Simulation summary

According to r²SCAN on HSE06 geometries, Pd on Ge's site in rutile GeO2 in P42/mnm (charge -1, spin 1/2, about C2h symmetry, nucleus: Ge with 6 O at 1.87 to 1.92 Å, 3.42 Å from the atom with the most spin, mean of 2 alike) (remark: the isotropic part lacks core polarization) has an isotropic ⁷³Ge hyperfine constant of -2.32 MHz and an anisotropic ⁷³Ge hyperfine coupling constant b (A∥ = a + 2b) of -0.07 MHz.
At the DD-PBE0 on HSE06 geometries level, Bi_Ge–V_Ge in diamond-cubic germanium (at the measured lattice, charge 0, spin 1/2, about Cs symmetry, nucleus: Ge with 4 Ge at 2.45 to 2.48 Å, 4.2 Å from the atom with the most spin, mean of 2 alike) (remark: probably depends on the cell's size; sensitive to the k-mesh; rough, as it's sensitive to the k-mesh; the isotropic part lacks core polarization) shows an isotropic ⁷³Ge hyperfine constant of -2.82 MHz and an anisotropic ⁷³Ge hyperfine coupling constant b (A∥ = a + 2b) of -1.23 MHz.
At the r²SCAN on HSE06 geometries level, Cd on Si's site in zinc-blende SiGe in F-43m (an ordered alloy, charge 0, spin 1, about C3v symmetry, nucleus: Ge with 3 Si at 2.36 to 2.38 Å and 1 Cd at 2.60 Å, with the most spin, mean of 3 alike) (remark: the ground state is unsure; probably depends on the cell's size; the isotropic part lacks core polarization) shows an isotropic ⁷³Ge hyperfine constant of -9.99 MHz and an anisotropic ⁷³Ge hyperfine coupling constant b (A∥ = a + 2b) of -5.64 MHz.